Computed values

At the r²SCAN+rVV10 level, a free-standing ZrO₂ slab (parent phase: monoclinic P21/c, orientation: (1̄11), cation layers: 6) (with 2 H2O taken up on each face, doped with 1 Al for Zr and 1 interstitial H per 44 Å² cell, dopants in the outermost cation layer) (remark: this method missed its lab check) shows a segregation energy from the film's middle (negative if favorable) of -0.926 eV per Al.
At the PBEsol on r²SCAN+rVV10 geometries level, a freestanding (010)-oriented HfO₂ thin film 6 cation layers thick, cut from the ferroelectric orthorhombic Pca2_1 phase (polar axis c, 2×1 cell, bare, doped with 2 Al for Hf and 1 O vacancy per 53 Å² cell, dopants in the outermost cation layer at the face with the higher vacuum level before doping) (remark: the same calculation in r2SCAN+rVV10 missed its lab check; the doped film is only metastable with the dopants in the middle) shows a segregation energy from the film's middle (negative if favorable) of -0.391 eV per Al.